First-principles data

r²SCAN gives Ca2MgS3 (space group Cc) (on the lattice of Ca2MgSe3) a lowest optical phonon at the zone centre (negative if imaginary) of 71.84 cm⁻¹, a mean electronic relative permittivity of 3.463 and a long-wavelength refractive index (mean over directions) of 1.861.
MACE-MPA-0 (machine-learned potential) predicts that CaAuAl6 intermetallic (space group P4/mmm, #123) has a lowest optical phonon at the zone centre (negative if imaginary) of 81.49 cm⁻¹.
PET-OMAD-S (machine-learned potential) predicts that MgNb2Ni3 intermetallic (space group P4/mmm, #123) has a lowest optical phonon at the zone centre (negative if imaginary) of 87.53 cm⁻¹.
HSE06 gives BaSr2NiSi2O8 (space group P-3m1, #164) a lowest optical phonon at the zone centre (negative if imaginary) of 45.73 cm⁻¹.